Calculated properties

ωB97M-V//r2SCAN+rVV10 predicts that the etch step (*O)2Si(OH)2 + HF(g) + HF(g) → (*O)2SiF(OH) + HF(g) + H2O(g) (HF replacing OH, with a second HF as the proton's relay) on α-quartz SiO2(0001) with 9.7 geminal silanols per nm² (1.44 nm² cell) (remark: r2SCAN+rVV10 missed its lab check on barriers) has an activation barrier relative to the adsorbed state of 0.82 eV. RPBE//r2SCAN+rVV10 predicts that the etch step PF3(g) → F (on 1 Sn) + PF2 (on 1 O and 1 Sn) (PF3 breaking its P-F bond) on bare rutile SnO2(110) (1.29 nm² cell) (remark: not checked against measurements; sensitive to the slab's thickness) has an activation barrier relative to the adsorbed reactants of 0.44 eV, a saddle-point energy relative to the separated-reactant asymptote of 0.48 eV, a reverse barrier of 1.26 eV and an Ea,overall (largest value of later-state energy minus earlier-state energy) of 0.48 eV. HSE06-D3(BJ)//r2SCAN+rVV10 with a CCSD(T) cluster correction predicts that the etch step (*Si)3SiCl + H(g) → (*Si)2SiHCl + *Si• (H• breaking the Si-Si back bond) on Si(111) with one Cl on each top Si atom (1.15 nm² supercell) (remark: this method missed its lab check on barriers; semilocal DFT tends to lower or remove radicals' barriers; the saddle may be that of another motion) has an activation barrier relative to the adsorbed state of 0.30 eV, a saddle-point energy relative to the separated reactants of 0.29 eV, a reverse barrier of 0.75 eV and an overall barrier height, max(Ej − Ei) for state j after state i of 0.30 eV. RPBE//r2SCAN+rVV10 predicts that the reaction GeH3SiH3(g) → GeH3* + SiH3* (dissociative adsorption) at the two atoms of one dimer (bare Ge and bare Ge) on otherwise H-passivated Ge(001)-2×1 surface (2.56 nm² supercell) (remark: r2SCAN+rVV10 missed its lab check on barriers) has an activation barrier relative to the adsorbed state of 0.65 eV, a ΔETS with reactants at infinite separation as reference of 0.89 eV, a reverse barrier of 2.09 eV and an overall kinetic barrier (largest cumulative energy climb between any state and a later one) of 0.89 eV.